optB88-vdW//rev-vdW-DF2 predicts that the dissociation step *CH$_{2}$NH$_{2}$ → *CH$_{2}$ + *NH$_{2}$ on the (0001) facet of Ru (remark: not checked against measurements) has a reaction energy at infinite separation of the adsorbed species of -0.37 eV.
RPBE//rev-vdW-DF2 predicts that the reaction CH2OH* → CH2* + OH* on Mo(321) (remark: not checked against measurements) has a reaction energy at infinite separation of the adsorbed species of -1.67 eV.